Computed values

A Si atom (bonded to 2 H and 2 I) of intact adsorbed SiH2I2 on clean RuAl(110) surface (surface concentration Γ = 1.00 nm⁻²) was studied in r2SCAN on r2SCAN+rVV10 geometries (remark: at best metastable, as a reacted form is lower), where its Bader charge of Si (ground state) equals 2.17 e, its Bader charge of Si (with the core hole, counting its charge) equals 0.79 e and its adsorbate's gain of Bader electrons with the core hole (which overstates the charge transfer) equals 0.95.